| Compound | Symmetry | Theory | Remark | ΔE_mix vs. C2/m Li2TaNbO6 and C2/m Li2BiNbO6 [meV atom⁻¹] |
|---|---|---|---|---|
| Nb2BiTaLi4O12 | C2 | GGA-PBE | doubtful: it includes the strain energy of another functional's geometry | 17.01 |